Calculated properties

## zinc-blende GaAs in F-43m, N on As's site next to O on As's site, charge 0, spin 1/2, about Cs symmetry, nucleus: Ga with 1 N at 2.07 Å and 2 As at 2.55 Å, with the most spin
hybrid DFT (HSE06) results
remark: this charge is never the stable one; the isotropic part lacks core polarization
⁶⁹Ga A-tensor eigenvalue of least magnitude: 2305 MHz
intermediate-magnitude principal value of the ⁶⁹Ga hyperfine tensor: 2312 MHz
principal value of A(⁶⁹Ga) with the greatest magnitude: 2518 MHz

## elementary step Al(C2H5)3* + RuCl4* → Al(C2H5)3Cl* + RuCl3* on Al/Ru-terminated RuAl(110)
harmonic transition-state theory on rev-vdW-DF2 results
remark: this method missed its lab check on barriers; close to its periodic image, so may depend on the cell's size; the path's real top is probably higher; only an estimate, as no saddle converged; further bonds break past the saddle
base-10 logarithm of the per-site forward rate constant in s⁻¹ at 200 °C and unit coverages: -6.7
base-10 logarithm of the per-site forward rate constant in s⁻¹ at 300 °C and unit coverages: -3.3
base-10 logarithm of the per-site forward rate constant in s⁻¹ at 400 °C and unit coverages: -0.9

## zinc-blende AlAs in F-43m, Br migration by the interstitial mechanism, path: the lowest for long-range travel, charge +1
DFT (r2SCAN) results
remark: not checked against measurements
E_m: 1.24 eV
activation volume for migration (positive when the barrier increases with pressure): 4.7 Å³
dE_m/dε for in-plane biaxial strain, (001) plane (ε > 0 in tension, min. over orientations): -70 meV/%
rate of change of the diffusion barrier with equibiaxial tensile strain in the (001) plane, highest value over orientations: 71 meV/%
minimum strain derivative of the migration barrier over orientations, uniaxial stress along [110] (tensile strain positive): -39 meV/%
upper limit over orientations of the slope of hopping barrier versus tensile strain, uniaxial loading along [110]: 35 meV/%

## reaction HfCp2Cl2(g) + SiH3N(CH3)2(g) → HfSi(s) + 2 CpH(g) + CH3NCH2(g) + 2 HCl(g)
r2SCAN+rVV10//rev-vdW-DF2 results
remark: this method missed its lab check, putting depositions too far uphill
reaction energy (electronic): 5.40 eV
Gibbs reaction energy at 200 °C, all gases at 1 bar each: 3.15 eV
Gibbs reaction energy at 300 °C, all gases at 1 bar each: 2.72 eV
Gibbs reaction energy at 400 °C, all gases at 1 bar each: 2.29 eV

## clean Si(001)-2×1, strained by +3.0% in its plane, neutral In atom on Si's site, 2.51 nm² cell
RPBE//r2SCAN+rVV10 results
remark: r2SCAN+rVV10 missed its lab check; a bare dimer is flat rather than buckled in some state; a structure isn't fully relaxed; includes a rearrangement of the surface; on this stretched face a flat dimer may be lower; the reference has a trapped carrier, so it depends on that one's depth
segregation energy from the ninth to the second atomic layer, negative if favourable: -0.90 eV
E_seg(9→4), site below a dimer row, negative = favourable: -1.65 eV

## Si in Fd-3m, #227, Cd_Si at the perfect screw dislocation, Burgers vector 1/2⟨110⟩, line along ⟨110⟩, core structure: glide set, reconstructed with a double period, one defect per 15.4 Å of line
HSE06 on r2SCAN geometries results
remark: the same calculation in r2SCAN missed its lab check
segregation energy from the bulk (charge state -1) to the dislocation core (charge state 0), Fermi level at mid-gap, sign chosen so that positive means attraction: 1.32 eV
binding energy to the dislocation in charge state 0 (positive = attractive): 1.43 eV
binding energy to the dislocation in charge state -1 (positive = attractive): 1.11 eV

## pristine (010) facet of Pnma NiSi (smallest lattice constant b), N atom (in C8H24N4Ta; bonded to 2 C and Ta, and to Si of the surface) of reacted Ta(NMe2)5 (split into C8H24N4Ta (on Ni and Si) and C2H6N (on Ni and Si)), coverage 0.44 × 10¹⁴ cm⁻²
r2SCAN ΔSCF on r2SCAN+rVV10 geometries results
remark: its lab check passed, but had no case like this; the thin slab distorts; the surface is metastable, as it has a lower form; other products may be lower
N 1s BE (vs. E_F, one-point calibration to experiment): 399.72 eV

## wurtzite AlN in P63mc, Be on Al's site next to Sc on Al's site, charge +1, spin 1, about C1 symmetry, nucleus: N with 1 Be at 1.71 Å, 2 Al at 1.94 to 1.97 Å and 1 Sc at 2.14 Å, 3.23 Å from the atom with the most spin
r2SCAN on HSE06 geometries results
remark: in a test radical the isotropic part was over 25% off the all-electron value
isotropic hyperfine parameter A_iso of ¹⁴N: 20.2 MHz
¹⁴N dipolar HFCC A_dip (A∥ = A_iso + 2A_dip): 14.1 MHz

## zinc blende InP in F-43m, #216, Ga atom occupying a P lattice site, charge -1, spin 1/2, about C1 symmetry, nucleus: P with 4 In at 2.56 to 2.57 Å, 4.24 Å from the atom with the most spin
hybrid DFT (HSE06) results
spin density integrated over the atom's Voronoi cell: 0.056 electrons
s contribution to the site's PAW-sphere spin magnetisation: 0.003 electrons
p-orbital spin population in the atom's PAW sphere: 0.028 electrons
d contribution to the site's PAW-sphere spin magnetisation: 0.001 electrons

## gas-phase dissociation Ti(MeCp)H3 → Ti(MeCp)H2 + H
PBE0-D3(BJ)//ωB97X-D3(BJ) results
remark: not checked against measurements
0 K bond dissociation energy: 2.28 eV

## cubic Y2O3 in Ia-3, #206, Ni interstitial, each chemical potential set to the energy per atom of the pure element
rev-vdW-DF2 with HSE06 band edges results
remark: a lower state may be missing; not checked against measurements
E_form (E_F at midgap): 2.76 eV
most stable charge state with the Fermi level at midgap: 1 e

## Ti on Zr's site in amorphous Ru50Zr50, mean over sites
PBEsol on r2SCAN geometries results
remark: the same calculation in r2SCAN missed its lab check; a learned potential made the glass; only 1 site gave a value; sites were chosen for an easy hop of the host's atom
relative activation energy for vacancy hopping vs Zr (barrier difference less binding): 0.18 eV

## a free-standing (101) film of 6 cation layers cut from tetragonal (P42/nmc) HfO2, indexed on a 3.6 × 3.6 × 5.2 Å cell, bare, doped with 2 La for Hf and 1 O vacancy per 45 Å² cell, dopants in the middle layers
r2SCAN+rVV10 results
remark: not checked against measurements; includes the doped film's leaving its phase
average bond-vector distortion on doping, cation layer 1 from the surface, two-face average: 0.53 angstrom
average bond-vector distortion on doping, cation layer 2 from the surface, two-face average: 0.53 angstrom
average bond-vector distortion on doping, cation layer 3 from the surface, two-face average: 0.54 angstrom

## reaction Ti(N(CH3)2)2Cl2* → Ti(N(CH3)2)Cl2* + N(CH3)2* on Si-terminated C54-TiSi2(111) precovered with 3.7 N(CH3)2 per nm², slab area 1.36 × 10⁻¹⁴ cm² per cell
optB88-vdW//rev-vdW-DF2 results
remark: the same calculation in rev-vdW-DF2 missed its lab check on clean surfaces' barriers; the barrier may be too high, as the path starts above the reactants' lowest state; the layer rearranges into a higher form than its reference, and a lower one may exist
energy barrier for the surface reaction from the adsorbed initial state: 2.41 eV
E_TS − E(gas-phase reactant): 1.73 eV

## pyridine adsorbed on bare tetragonal SrTiO3(001), SrO-ended, undissociated, 0.83 molecules/nm²
r2SCAN+rVV10 results
remark: the real surface's reconstruction is left out
shortest interfacial N-Sr bond, adsorbate N to substrate Sr: 2.78 angstrom

## Sc-doped Σ9 (221)[1-10] symmetric tilt grain boundary in bcc Mo, Mo-site substitution, solute areal density 1.12 nm⁻²
r2SCAN + Landauer transport results
remark: this method missed its lab check on pure metals' clean boundaries; may not be converged
ΔRA relative to the clean boundary: -0.032 fΩ m²
AR: 0.861 fΩ m²
average reflection probability R: 50.8 %
area-normalized Landauer conductance: 0.5893 ×10¹⁵ S/m²

## bixbyite In2O3 in Ia-3, #206, Na atom occupying an In lattice site, In site with 6 O ligands, mean bond length 2.19 Å, net spin moment 1 μB when the charge is +1 and 0 μB when it is 0
DFT (r2SCAN) results
remark: the same atoms are lower as another defect; from an extrapolated curve; such values missed their lab check
structural relaxation energy of the q = +1 state from the atomic positions of the q = 0 state: 0.88 eV
Huang–Rhys S of the final charge state +1 after a vertical transition at the geometry of charge state 0: 27

## ferroelectric orthorhombic HfO2, complex of a Sr atom occupying a Hf lattice site and a Sr atom occupying a Hf lattice site, charge 0, spin 1, about C1 symmetry, nucleus: O with 1 O at 1.46 Å, 2 Hf at 2.09 to 2.56 Å and 2 Sr at 2.39 to 2.48 Å, part of the defect, 3.35 Å from the atom with the most spin
PBEsol on HSE06 geometries results
remark: the electron may be partly the host's own
isotropic ¹⁷O HFCC: 0.12 MHz
A_dip(¹⁷O) (A∥ = A_iso + 2A_dip): -0.82 MHz
¹⁷O quadrupolar coupling constant C_Q: -18.1 MHz
spin density integrated over the atom's Voronoi cell: 0.008 electrons

## wurtzite GaN in P63mc, #186, complex of a Mn atom occupying a Ga lattice site and a Li atom occupying a Ga lattice site, charge 0, spin 1, about Cs symmetry, nucleus: Ga with 4 N at 1.93 to 2.01 Å, 3.2 Å from the atom with the most spin, mean of 2 alike
hybrid DFT (HSE06) results
remark: the isotropic part lacks core polarization
⁶⁹Ga A-tensor eigenvalue of least magnitude: 24.9 MHz
intermediate-magnitude principal value of the ⁶⁹Ga hyperfine tensor: 25.3 MHz
principal value of A(⁶⁹Ga) with the greatest magnitude: 31.0 MHz

## a-HfO2 on monolayer WS2, W atom (bonded to 5 S at 2.37 to 2.40 Å; 2.4 Å from the defect's centre; 3.0 Å into the monolayer WS2 from the other interface) at an S vacancy (charge 0; 1.5 Å into the monolayer WS2 from the interface) in a stack
PBEsol ΔSCF on HSE06+D3(BJ) geometries results
remark: atoms' shifts narrowly missed their lab check; one small model of the interface
W 4f core-level shift relative to the same atom in the defect-free structure: -0.08 eV
initial-state contribution to the W 4f core-level shift relative to the same atom without the defect: 0.00 eV
screening part of the defect-induced W 4f core-level shift (same atom, with vs. without the defect): -0.08 eV

## gaseous Ba(OH), name: hydroxobarium
binary-encounter-Bethe (BEB) theory on G0W0 levels//ωB97X-D3(BJ) results
remark: this method missed its lab check; too low, as an outer core shell is left out
peak electron-impact total ionization cross section (TICS): 8.75 Å²

## P42/nmc tetragonal ZrO2 containing 6.25% lanthanum and 3.12% molybdenum on the metal sites, stress-free, Zr29La2MoO64 SQS supercell, one configuration
DFT-LDA results
remark: the same calculation in r2SCAN+rVV10 missed its lab check
ΔE vs. Pca2_1: -27.0 meV per formula unit

## a-InGaZnO4 with 6.9 surface OH sites per nm², band of the antisymmetric C-H stretch of CH3 bonded to Ga (2 modes per cell) at the reacting site after the step O-GaMe2* + H2O → O-GaMe(OH)* + CH4 (earlier: GaMe3 binds at O-H and loses Me as CH4), computational cell 1.2 nm² in area
rev-vdW-DF2 results
remark: not checked against measurements; one small patch, and a learned potential made the glass; the product may have lower forms
out-of-plane IR intensity per cell: 0.2 km/mol

## cubic diamond (C), complex of a substitutional S impurity and a substitutional Mg impurity, charge -1, spin 1/2, about Cs symmetry, nucleus: C with 3 C at 1.52 to 1.54 Å and 1 S at 1.71 Å, 1.71 Å from the atom with the most spin, mean of 2 alike
hybrid DFT (HSE06) results
remark: this charge is never the stable one; probably depends on the cell's size
smallest-magnitude principal component of the carbon-13 HFC tensor: 31.0 MHz
middle principal component of the carbon-13 HFC tensor (ordered by magnitude): 32.0 MHz
¹³C hyperfine principal value A_zz (largest in magnitude): 34.4 MHz
core spin-polarisation contribution to the ¹³C Fermi contact term: 1.15 MHz